First-principles data

1. an O vacancy near the interface of Al2O3 on In0.5Ga0.5As(110), 0.3 Å into the amorphous Al2O3 from interface 1, the upper (110) face of In0.5Ga0.5As against Al2O3, at a site bonded to 2 Al + 1 Ga: TASK (remark: one site in one model; shallow levels aren't counted; includes a wider rearrangement of the stack) stable charge across the gap of In0.5Ga0.5As 0.00 e